DFT results

We ran DFT (LDA) on InGa₂AlSe₄ (P3m1) and found that its m_e* is 0.10 m₀.